clean Ge(001)-2x1, reaction GeH4(g) → GeH3* + H* (dissociative adsorption; GeH3 goes to the Sn atom and H to the Ge atom) at the two atoms of one dimer (bare Ge and bare Sn), 2.56 nm² surface cell by r²SCAN+rVV10 (remark: the saddle covers only part of the step) -> d(Ge–Sn) at the TS (bond formed) 3.53 Å, d(H–Ge) at the TS (bond formed) 1.62 Å, R(Ge-H) in the transition-state geometry, bond broken 2.03 Å, lower bound on the size of the imaginary frequency along the reaction coordinate at the TS 353 cm⁻¹